Computed values

crystal	space group	case	method	remark	result
single gas-phase pair of neutral Li and Br atoms	-	lowest-energy state found, zero impact parameter, as a function of c.m. collision energy	scalar-relativistic Hartree-Fock	not checked against measurements	internuclear separation at closest approach for E = 1 eV 1.522 angstrom; internuclear separation at closest approach for E = 3 eV 1.436 angstrom; internuclear separation at closest approach for E = 10 eV 1.249 angstrom; internuclear separation at closest approach for E = 30 eV 0.987 angstrom; internuclear separation at closest approach for E = 100 eV 0.685 angstrom; internuclear separation at closest approach for E = 300 eV 0.4788 angstrom
an O vacancy in amorphous In-Ga-Zn oxide (In:Ga:Zn = 10:1:1)	-	177-atom sample no. 2	HISS	a learned potential made the glass; not checked against measurements	thermodynamic (+2/0) level measured downwards from the conduction band minimum, with the site optimized separately for each charge state -0.45 eV
single gas-phase pair of neutral Ga and Sn atoms	-	most stable electronic state found, E = 0 for the dissociated atoms	scalar-relativistic ωB97M-V	not checked against measurements	interatomic potential energy U(r) at r = 0.3 Å 9485.5 eV; interatomic potential energy U(r) at r = 0.35 Å 6365.6 eV; interatomic potential energy U(r) at r = 0.4 Å 4481.1 eV; interatomic potential energy U(r) at r = 0.45 Å 3191.3 eV; interatomic potential energy U(r) at r = 0.5 Å 2270.1 eV; interatomic potential energy U(r) at r = 0.6 Å 1234.6 eV
absorbed moisture (a single H2O, molecular or as two -OH groups) in amorphous indium-gallium-zinc oxide with a metal atom ratio of 1:4:1	-	at a site beside a void where it rests at charge 0 as a whole molecule, with O bonded to In at 2.31 Å, Fermi level at the conduction band minimum, against water vapour	r²SCAN	a learned potential made the glass; not checked against measurements, and a related check on crystals missed; without dispersion; one site in one model	formation energy in charge state 0 -0.36 eV
wurtzite-structure Al$_{0.67}$Sc$_{0.33}$N containing 4.17 at.% magnesium and 4.17 at.% silicon relative to total cations	-	0 GPa, Al$_{28}$Sc$_{16}$Si$_{2}$Mg$_{2}$N$_{48}$ quasirandom supercell, single configuration, one polar domain	LDA	not checked against measurements	elastic tensor component C$_{11}$ 303 GPa; elastic tensor component C$_{12}$ 154 GPa; elastic tensor component C$_{13}$ 140 GPa; elastic tensor component C$_{33}$ 182 GPa; elastic tensor component C$_{44}$ 98 GPa
an O vacancy in amorphous In-Ga-Zn oxide (In:Ga:Zn = 3:2:1)	-	174-atom sample no. 2	DD-PBE0 + transition-state theory with r2SCAN prefactors	a learned potential made the glass; not checked against measurements; the highest saddle's energy is only estimated; corrected for the glass's own relaxation	lg(D / cm² s⁻¹) at 100 °C for q = +2 -20.1; lg(D / cm² s⁻¹) at 200 °C for q = +2 -15.9; lg(D / cm² s⁻¹) at 300 °C for q = +2 -13.2; lg(D / cm² s⁻¹) at 400 °C for q = +2 -11.4
reaction W(s) + WCl6(g) → 2 WCl3(s)	-	-	RPBE//rev-vdW-DF2	this method missed its lab check, putting depositions too far uphill	electronic reaction energy ΔE$_{r}$ 0.65 eV; reaction free energy at 200 °C with each gas at 1 bar 1.61 eV; reaction free energy at 300 °C with each gas at 1 bar 1.80 eV; reaction free energy at 400 °C with each gas at 1 bar 1.98 eV
reaction Ru(C2H5)Cp(CO)2(g) + 16 O3(g) → Ru(s) + 9 CO2(g) + 5 H2(g) + 16 O2(g)	-	-	RPBE//rev-vdW-DF2	this method missed its lab check, putting depositions too far uphill	electronic reaction energy ΔE$_{r}$ -55.39 eV; reaction free energy at 200 °C with each gas at 1 bar -64.20 eV; reaction free energy at 300 °C with each gas at 1 bar -65.91 eV; reaction free energy at 400 °C with each gas at 1 bar -67.60 eV
low-density amorphous structure of InGaZnO$_{4}$ at 4.75 grams per cubic centimetre	-	In atom (neighbours O at 2.02, 2.03, 2.09 and 2.11 Å; nearest metal Zn at 2.97 Å; 2.18 Å from the defect) at an O vacancy (charge +2; the missing O was bonded to 2 In and 1 Zn; nearest metals In at 2.2 Å, Zn at 2.3 Å, In at 2.4 Å, Ga at 3.2 Å and In at 3.5 Å)	HSE06 on r2SCAN geometries	such values missed their lab check, which had only other elements; a learned potential made the glass; includes a lasting rearrangement of the glass	C_Q (e²qQ/h) of ¹¹⁵In 343 MHz; EFG tensor asymmetry 0.55
rearranged, initially bare monoclinic HfO$_{2}$(001) surface in which 2.8 O atoms per nm² have each been replaced by 2 F	-	reaction O(surface) + 2 HF(g) → 2 F(surface) + H2O(g), cell area 1.05 nm²	RPBE//r2SCAN+rVV10	not checked against measurements	mean reaction energy between zero coverage and this coverage -2.13 eV; mean reaction energy between 0.9 nm⁻² and this coverage -1.95 eV
α-cristobalite SiO$_{2}$(101) slab terminated by single silanols at a coverage of 4.9 nm⁻²	-	MoCl5 adsorbed, supercell area of 1.63 nm²	optB88-vdW//r2SCAN+rVV10	not checked against measurements; includes a surface proton's move	energy change on adsorption of the intact molecule (negative if bound) -1.07 eV
process H$_{2}$O$_{2}$ + GeF$_{3}$(SiH$_{3}$) → H$_{2}$O + GeF$_{3}$(OSiH$_{3}$) in the aqueous phase	-	pure water as a continuum only, non-dissociated solutes at 1 mol/L	r2SCAN-D4/SMD//B3LYP-D4	checked against only a few measurements	free energy of reaction ΔG$_{r}$ (T = 25 °C) -396.6 kJ/mol
amorphous SiO$_{2}$ with one OH group per six Si atoms (Si$_{36}$O$_{75}$H$_{6}$ model)	-	one Kr atom, transition state at the bottleneck of one cell, ring of 10 Si and 10 O atoms, centered 0.55 Å from the nearest atom of the unperturbed glass, shortest contact Kr–H 2.52 Å	r2SCAN+rVV10	the glass is a bond-switching model	net Bader charge of the krypton atom 0.02 e; largest shift in position of a host atom 2.07 angstrom; ΔE$_{strain}$ of the amorphous host 1.61 eV
[MoO$_{2}$F$_{3}$(H$_{2}$O)]⁻ in aqueous solution	-	distorted octahedral coordination, spin singlet	B3LYP-D4/C-PCM with no outer waters	-	r(O–H) for the most positive H 0.971 angstrom; vibrational ZPE 95.7 kJ/mol; CN of Mo 6
fluorite-type CoSi$_{2}$	-	pair made of Al at the Co position and a vacant Co site, at the lowest point of the migration energy curve	r²SCAN	a rival form or path lies close; not checked against measurements	trace of the relaxation volume tensor 5.7 Å^3
gaseous Ta(SH)⁺	-	quartet, cation of: (sulfanyl)tantalum	r2SCAN-D4//ωB97X-D3(BJ)	the doublet is spin-contaminated, so the true gap may differ much	relative electronic energy of the doublet state (quartet = 0) 0.31 eV
Ni$_{3}$Si	Pm-3m, No. 221	coherent (111) twin boundary	r²SCAN	rough	dilatation normal to the fault plane 0.00 angstrom
Cu	Fm-3m, No. 225	brittle cleavage along a (111) sheet of Ga solutes occupying Cu lattice sites, Ga coverage 4.52 atoms nm⁻² or 1 per 4 primitive 1×1 cells, no net cell charge, cleavage through a 2.06 Å interlayer gap	PBEsol on rescaled r2SCAN geometries	not checked against measurements	ideal work of separation to form two relaxed surfaces 2.90 J m-2
adsorbed NH$_{2}$ on Ir(211)	-	-	optB88-vdW//rev-vdW-DF2	the same calculation in rev-vdW-DF2 missed its lab check	ΔE$_{form}$ (ref. NH$_{3}$(g) and H$_{2}$(g)) -1.29 eV
Pd at the Σ3 (110) twist grain boundary in bcc Mo	-	substituting on the most compressed Mo site, one solute atom per 0.84 nm²	r²SCAN	this method missed its lab check	impurity segregation energy with respect to the substitutional position in bulk Mo (negative = attractive) 0.03 eV
single gas-phase pair of neutral Li and Zr atoms	-	spin-polarized (unrestricted), lowest state found	scalar-relativistic LDA	unlike r2SCAN's	number of unpaired electrons (n$_{α}$ − n$_{β}$) at r = 0.35 Å 1; number of unpaired electrons (n$_{α}$ − n$_{β}$) at r = 1.6 Å 1; number of unpaired electrons (n$_{α}$ − n$_{β}$) at r = 1.8 Å 3; number of unpaired electrons (n$_{α}$ − n$_{β}$) at r = 2 Å 3
Al$_{3}$Zr	I4/mmm, No. 139	D0_23 structure, 0.2 at.% excess Zr	PBEsol + transition-state theory with r2SCAN vibrations	the same calculation in r2SCAN missed its lab check on diffusion in compounds; may not be converged with the cell's size; a lower path may exist	Arrhenius activation energy of the c-axis mass-transport diffusion coefficient of complete formula units (not a tracer coefficient) at 300 °C 3.36 eV; log10[D$_{f}$.u. (cm² s⁻¹)] for net mass transport, not tracer diffusion, at 100 °C, ∥ c -47.9; log10[D$_{f}$.u. (cm² s⁻¹)] for net mass transport, not tracer diffusion, at 300 °C, ∥ c -32.1; log10[D$_{f}$.u. (cm² s⁻¹)] for net mass transport, not tracer diffusion, at 400 °C, ∥ c -27.7
Al(SH)⁻ formation through loss of neutral SH in DEA to gaseous Al(SH)$_{2}$	-	-	B2GP-PLYP-D3(BJ)//ωB97X-D3(BJ)	not checked against measurements	thermochemical threshold at 0 K 2.03 eV
Al-doped antipolar orthorhombic Pbca Hf$_{0.5}$Zr$_{0.5}$O$_{2}$ with 6.25% Al on the cation sites and 1.56% charge-compensating O vacancies on the O sites	-	lattice-matched to the polar phase's (001) plane under 0% biaxial strain, own minimum-energy orientation, cation disorder from a single Hf$_{15}$Zr$_{15}$Al$_{2}$O$_{63}$ SQS	r²SCAN	not checked against measurements	relative energy (polar Pca2_1 film = 0) 6.6 meV per formula unit
β-Si$_{3}$N$_{4}$	-	B at the Si position, charge -1, Cs symmetry, local vibrational mode: the 2nd highest of 3, mostly of atoms other than the defect's B, in a phonon gap	HSE06 at r2SCAN's lattice	its lab check passed, but had no case like this	harm. freq. 796 cm⁻¹
model native oxide of W: a-WO$_{3}$, 4.1 OH nm⁻²	-	reaction O-H* + Hf(NMe2)4 → O-Hf(NMe2)3* + HNMe2 (Hf(NMe2)4 = tetrakis(dimethylamido)hafnium) at a full inhibitor layer of trimethoxy(propyl)silane (bound by Si(nPr)(OMe)3 + H* → SiC5H13O2* + CH4O; 2.0 per nm²), supercell area of 1.46 nm²	optB88-vdW//r2SCAN+rVV10	not checked against measurements; from a constrained structure, not a true saddle; one patch of a glass that a learned potential made	transition-state energy relative to the separated reactants 0.33 eV; TS energy on the inhibited surface relative to that on the uninhibited surface, each at its best site 1.79 eV
HfO$_{2}$/SiO$_{2}$/Si(110)	-	Hf atom (bonded to 6 O at 1.97 to 2.26 Å; bonded to the added O; 0.3 Å into the amorphous SiO2 from the SiO2/HfO2 interface nearest the channel's lower face) at interstitial O (charge -2; 0.8 Å into the amorphous HfO2 from the SiO2/HfO2 interface nearest the channel's lower face) in a stack	r2SCAN ΔSCF on HSE06 geometries	atoms' shifts narrowly missed their lab check; one small model of the interface; includes a wider rearrangement of the stack; without the defect, a final state kept from drawing electrons into an empty level; a final state kept from drawing electrons into an empty level; the frozen core made Hf's shifts 21% too large in test molecules	Hf 4f CLS vs. the same atom with the defect absent -0.75 eV
isolated Hf adatom on an unsupported 1T-HfSe$_{2}$ monolayer	-	-	HSE06	such values missed their lab check	transition level ε(2+/+) measured from the VBM 0.62 eV; transition level ε(2+/+) measured down from the CBM 0.74 eV; charge-state transition energy E(+2/+1) on the absolute vacuum scale -5.51 eV; transition level ε(+/0) measured from the VBM 0.75 eV; transition level ε(+/0) measured down from the CBM 0.61 eV; charge-state transition energy E(+1/0) on the absolute vacuum scale -5.38 eV
H-terminated 4H-SiC(0001) (one H per surface Si atom)	-	band of the rock of CH3 bonded to Si (the highest in wavenumber of 3 such; 3 modes per cell) at the reacting site after the step Si-H* + SiMe3(NMe2) → Si-SiMe3* + HNMe2, simulation cell of 1.0 nm²	rev-vdW-DF2	not checked against measurements; the product may have lower forms	infrared band strength per cell for out-of-plane polarisation 42 km/mol
substrate-free ZrO$_{2}$ film with a thickness of 8 cation layers, cut parallel to the (101) plane of the polar Pca21 crystal	-	polar direction c, N-for-O substitution on the positive side and F-for-O on the negative side, each at 1 per 37 Å²	r2SCAN+rVV10	not checked against measurements	mean cation Bader charge Q$_{B}$ in cation layer 1 from the positively polarised surface 2.54 e; mean cation Bader charge Q$_{B}$ in cation layer 2 from the positively polarised surface 2.61 e; mean cation Bader charge Q$_{B}$ in cation layer 3 from the positively polarised surface 2.65 e; mean cation Bader charge Q$_{B}$ in cation layer 4 from the positively polarised surface 2.68 e; mean cation Bader charge Q$_{B}$ in cation layer 5 from the positively polarised surface 2.68 e; mean cation Bader charge Q$_{B}$ in cation layer 6 from the positively polarised surface 2.68 e
AlN(0001) with three NH$_{2}$ and one NH$_{3}$ per four surface Al atoms	-	reaction AcOH → C2H3O2* + H* (AcOH = acetic acid), supercell area of 1.00 nm²	HSE06-D3(BJ)//r2SCAN+rVV10	not checked against measurements; the polar slab has an unscreened field	reaction energy with the products still adsorbed, referenced to the separated reactants -0.82 eV
the reaction Al(acac)I2* → AlI2* + acac* on Al-terminated θ-CuAl2(001)	-	acac: acetylacetonate	RPBE//rev-vdW-DF2	this method puts whole depositions too far uphill; an adsorbate has partly split; the surface itself rearranges	reaction energy with each species adsorbed separately 0.01 eV